{"formula": "Y6Ge2BiSe3", "sg": "C2/m", "xc": "r2SCAN+rVV10", "DOS(E_F) (with SOC) [per eV per atom]": 0.19}